Simulation summary

crystal & system & functional & remark & result \\
\hline
the gas-phase reaction Si(CH3)3(OCH3) + SiH3OH → Si(CH3)3(OSiH3) + CH3OH & second reactant: a molecular model of a lone silanol, in its smallest model; surface modeled: silica & ωB97X-D3(BJ) & - & entropy of the singlet transition state relative to the separated reactants at 298 K and 1 bar -186.1 J/(mol K); ZPE contribution to ΔH‡ relative to the separated reactants on the singlet surface 4.4 kJ/mol \\
gas-phase reaction Ru(EtCp)(dmpd) + C6H5OH → Ru(OC6H5)(dmpd) + EtCpH & second reactant: a molecular model of a phenolic hydroxyl; surface modeled: an oxidised carbon mask, or a resist; EtCpH: 1-ethylcyclopentadiene, dmpd: 2,4-dimethylpentadienyl & ωB97X-D3(BJ) & - & entropy of the singlet transition state relative to the separated reactants at 298 K and 1 bar -195.6 J/(mol K); ZPE contribution to ΔH‡ relative to the separated reactants on the singlet surface -10.0 kJ/mol \\
gas-phase abstraction Ru(dmbd)(CO)3 + H → Ru(CH3C(CH2)C(CH2)CH2)(CO)3 + H2 & dmbd: 2,3-dimethylbutadiene & ωB97X-D3(BJ) & - & entropy of activation at 298 K with respect to the free reactants (doublet channel, 1 bar standard state) -95.8 J/(mol K); vibrational zero-point component of Δ‡H on the doublet PES referenced to the separated reactants -6.4 kJ/mol \\
the gas-phase protolysis NbBr5 + HI → NbBr4I + HBr & - & ωB97X-D3(BJ) & - & entropy of the singlet transition state relative to the separated reactants at 298 K and 1 bar -146.7 J/(mol K); ZPE contribution to ΔH‡ relative to the separated reactants on the singlet surface -3.4 kJ/mol \\
bimolecular oxidative-addition reaction between PtCl2(CO)2(g) and H2(g) producing PtH2Cl2(CO)2(g) & - & ωB97X-D3(BJ) & - & entropy of the singlet transition state relative to the separated reactants at 298 K and 1 bar -106.7 J/(mol K); ZPE contribution to ΔH‡ relative to the separated reactants on the singlet surface 6.8 kJ/mol \\
ligand redistribution CuCl(g) + SiH$_2$I$_2$(g) → CuI(g) + SiH$_2$ClI(g) & - & ωB97X-D3(BJ) & - & entropy of the singlet transition state relative to the separated reactants at 298 K and 1 bar -148.2 J/(mol K); ZPE contribution to ΔH‡ relative to the separated reactants on the singlet surface 1.9 kJ/mol \\
gas-phase ligand exchange Ru(C2H5)Cp(CO)2 + Si2H6 → RuHCp(CO)2 + CH3CH2SiH2SiH3 & - & ωB97X-D3(BJ) & - & entropy of the singlet transition state relative to the separated reactants at 298 K and 1 bar -175.2 J/(mol K); ZPE contribution to ΔH‡ relative to the separated reactants on the singlet surface 2.4 kJ/mol \\
gas-phase ligand exchange Nb((CH3)3CN)(N(CH3)2)3 + SiH2Cl2 → Nb((CH3)3CN)(N(CH3)2)2Cl + SiH2ClN(CH3)2 & - & ωB97X-D3(BJ) & - & entropy of the singlet transition state relative to the separated reactants at 298 K and 1 bar -202.4 J/(mol K); ZPE contribution to ΔH‡ relative to the separated reactants on the singlet surface 7.8 kJ/mol \\
the gas-phase protolysis BCl3 + CH3OH → BCl2OCH3 + HCl & - & ωB97X-D3(BJ) & - & entropy of the singlet transition state relative to the separated reactants at 298 K and 1 bar -154.8 J/(mol K); ZPE contribution to ΔH‡ relative to the separated reactants on the singlet surface -5.5 kJ/mol \\
the gas-phase silylation In(CH3)3 + SiH2Cl2 → In(SiHCl2)(CH3)2 + CH4 & - & ωB97X-D3(BJ) & - & entropy of the singlet transition state relative to the separated reactants at 298 K and 1 bar -163.4 J/(mol K); ZPE contribution to ΔH‡ relative to the separated reactants on the singlet surface -1.5 kJ/mol \\
reaction of CuCl with Si$_2$H$_6$ to form Cu(SiH$_3$) and SiH$_3$Cl in the gas phase & - & ωB97X-D3(BJ) & - & entropy of the singlet transition state relative to the separated reactants at 298 K and 1 bar -139.6 J/(mol K); ZPE contribution to ΔH‡ relative to the separated reactants on the singlet surface 5.0 kJ/mol \\
gas-phase protolysis MoCp(CO)2(NO) + HCl → MoCl(CO)2(NO) + CpH & - & ωB97X-D3(BJ) & - & entropy of the singlet transition state relative to the separated reactants at 298 K and 1 bar -153.4 J/(mol K); ZPE contribution to ΔH‡ relative to the separated reactants on the singlet surface -2.9 kJ/mol \\
gas-phase reaction Al(CH3)3 + HOSiH2OSiH2OH → Al(OSiH2OSiH2OH)(CH3)2 + CH4 & second reactant: a molecular model of a pair of neighbouring silanols; surface modeled: silica & ωB97X-D3(BJ) & - & entropy of the singlet transition state relative to the separated reactants at 298 K and 1 bar -198.8 J/(mol K); ZPE contribution to ΔH‡ relative to the separated reactants on the singlet surface 0.1 kJ/mol \\
gas-phase reaction HfCpCl3 + Si(OH)(OSiH3)3 → Hf(OSi(OSiH3)3)Cl3 + CpH & second reactant: a molecular model of a lone silanol; surface modeled: silica & ωB97X-D3(BJ) & another of the model's groups binds in the highest saddle, which may lie too low & entropy of the singlet transition state relative to the separated reactants at 298 K and 1 bar -250.9 J/(mol K); ZPE contribution to ΔH‡ relative to the separated reactants on the singlet surface -7.7 kJ/mol \\
the gas-phase reaction Hf(CH3O)3Cp + SiH3OH → Hf(OSiH3)(CH3O)2Cp + CH3OH & second reactant: a molecular model of a lone silanol, in its smallest model; surface modeled: silica & ωB97X-D3(BJ) & - & entropy of the singlet transition state relative to the separated reactants at 298 K and 1 bar -195.7 J/(mol K); ZPE contribution to ΔH‡ relative to the separated reactants on the singlet surface -1.6 kJ/mol \\
ligand redistribution SiHCl$_3$(g) + SiH$_2$I$_2$(g) → SiHCl$_2$I(g) + SiH$_2$ClI(g) & - & ωB97X-D3(BJ) & - & entropy of the singlet transition state relative to the separated reactants at 298 K and 1 bar -169.5 J/(mol K); ZPE contribution to ΔH‡ relative to the separated reactants on the singlet surface 0.8 kJ/mol \\
gas-phase silylation ScCp2Cl + SiH4 → Sc(SiH3)Cp2 + HCl & - & ωB97X-D3(BJ) & - & entropy of the singlet transition state relative to the separated reactants at 298 K and 1 bar -145.9 J/(mol K); ZPE contribution to ΔH‡ relative to the separated reactants on the singlet surface -1.4 kJ/mol \\
addition reaction MoO$_2$Br$_2$ + BCl$_3$ → MoO(BCl$_2$O)Br$_2$Cl in the gas phase & - & ωB97X-D3(BJ) & - & entropy of the singlet transition state relative to the separated reactants at 298 K and 1 bar -178.6 J/(mol K); ZPE contribution to ΔH‡ relative to the separated reactants on the singlet surface 2.4 kJ/mol \\
gas-phase abstraction Ir(MeCp)(chd) + H → Ir(cyclo[C(CH2)CHCHCHCH])(chd) + H2 & chd: 1,3-cyclohexadiene & ωB97X-D3(BJ) & - & entropy of activation at 298 K with respect to the free reactants (doublet channel, 1 bar standard state) -96.9 J/(mol K); vibrational zero-point component of Δ‡H on the doublet PES referenced to the separated reactants -6.8 kJ/mol \\
gas-phase silylation SiH2Cl2 + SiH2Cl2 → SiH2ClSiHCl2 + HCl & - & ωB97X-D3(BJ) & - & entropy of the singlet transition state relative to the separated reactants at 298 K and 1 bar -154.9 J/(mol K); ZPE contribution to ΔH‡ relative to the separated reactants on the singlet surface -4.5 kJ/mol \\
reaction of InF$_3$ with Si$_2$H$_6$ to form In(SiH$_3$)F$_2$ and SiH$_3$F in the gas phase & - & ωB97X-D3(BJ) & - & entropy of the singlet transition state relative to the separated reactants at 298 K and 1 bar -163.2 J/(mol K); ZPE contribution to ΔH‡ relative to the separated reactants on the singlet surface 6.5 kJ/mol \\
reaction of ZrCl$_4$ with Si$_2$H$_6$ to form Zr(SiH$_3$)Cl$_3$ and SiH$_3$Cl in the gas phase & - & ωB97X-D3(BJ) & - & entropy of the singlet transition state relative to the separated reactants at 298 K and 1 bar -165.6 J/(mol K); ZPE contribution to ΔH‡ relative to the separated reactants on the singlet surface 6.9 kJ/mol \\
gas-phase reaction MoH2Cp2 + SiH3OSiOSiH3 → MoH(SiH(OSiH3)2)Cp2 & second reactant: a molecular model of a twofold Si, which is a silylene; surface modeled: silica & ωB97X-D3(BJ) & - & entropy of the singlet transition state relative to the separated reactants at 298 K and 1 bar -186.6 J/(mol K); ZPE contribution to ΔH‡ relative to the separated reactants on the singlet surface 1.3 kJ/mol \\
the gas-phase insertion BBr3 + SiCl2 → BBr2SiBrCl2 & - & ωB97X-D3(BJ) & - & entropy of the singlet transition state relative to the separated reactants at 298 K and 1 bar -153.9 J/(mol K); ZPE contribution to ΔH‡ relative to the separated reactants on the singlet surface 0.8 kJ/mol \\